* (112)-oriented RuGa₂Al surface (space group P4₂/mnm): r²SCAN specific surface energy 1.58 J/m²
* (012)-oriented Bi₂O₂ICl₂ surface (space group P1̄): r²SCAN+rVV10 (remark: may be polar) specific surface energy 0.41 J/m²